| Formula | Space group | System | Method | Result |
|---|---|---|---|---|
| Hf-Be compound HfBe₅ | P6/mmm | - | r²SCAN | formation energy -0.25 eV per atom |
| Cu3Au-type LiAu₃ | - | - | phonons alone in r2SCAN, at 300 K | electron mean free path λ at 300 K (r2SCAN) 18.3 nm |
| B2 PdAl | - | - | r2SCAN, for the best-conducting or the mean polarisation | energy ħω_pl of the lowest plasma resonance (highest-conductivity or mean polarisation) 2.38 eV |
| zinc difluoride | I4/m | temperature: 300 | Boltzmann equation in PET-MAD (on a structure that the potential relaxed and DFT didn't) | direction-averaged lattice thermal conductivity at 300 K from the phonon BTE with a machine-learning interatomic potential 3.70 W m⁻¹ K⁻¹; maximum directional lattice thermal conductivity κ_lat at T = 300 K (BTE with MLIP force constants) 6.60 W m⁻¹ K⁻¹; Boltzmann-transport lattice thermal conductivity κ_l along the poorest-conducting direction at 300 K from a machine-learned force field 2.30 W m⁻¹ K⁻¹; max/min LTC anisotropy at 300 K (MLIP-BTE) 2.88; orientation-averaged phonon thermal conductivity at 300 K excluding phonon-isotope scattering (BTE with MLIP force constants) 3.70 W m⁻¹ K⁻¹; phonon ⟨Γ/ω⟩ at 300 K (MLIP, BTE) 4.2 % |
| sodium gold germanide Na₂Au₃Ge | R3̄m | - | a learned potential, which relaxed it where DFT didn't | volume after relaxation with a machine-learning potential only 19.06 Å³ per atom; MLIP formation energy of the MLIP-relaxed structure -0.216 eV per atom; energy above the convex hull after relaxation with a machine-learned potential alone 29 meV/atom |
| thallous fluoride | Fm3̄m | - | r²SCAN | optical dielectric constant calculated with r2SCAN 4.39 |
| MgTiRuSn | F-43m | - | HSE06 | calculated band gap 1.34 eV |
| skutterudite NiSb₃ | - | - | isotropic Eliashberg theory in r2SCAN | superconducting critical temperature T_c (isotropic Migdal–Eliashberg, r2SCAN) 0.4 K |
| cesium lanthanum fluoride CsLaF₄ | P4/mmm | - | PBEsol, harmonic | lowest non-acoustic phonon frequency at Γ using the PBEsol functional (negative values denote imaginary modes) 67 cm⁻¹; ω_max(Γ) (PBEsol, no NAC) 367 cm⁻¹; lowest cell-doubling zone-boundary phonon frequency from PBEsol (imaginary frequencies given as negative) 37 cm⁻¹; PBEsol frequency of the most unstable phonon mode (negative, or 0 if no mode is unstable) 0 cm⁻¹; maximum phonon frequency (PBEsol) 409 cm⁻¹; centroid of the PBEsol phonon density of states 190 cm⁻¹ |
| pyrochlore yttrium digermanate | Fd3̄m | - | r²SCAN | formation energy -2.85 eV per atom |
| calcium tin fluoride CaSn₂F₆ | P1 | - | r2SCAN+rVV10 | calculated band gap 3.70 eV |
| lithium calcium hydride LiCaH₃ | Pm3̄m | - | r²SCAN | formation energy -0.56 eV per atom |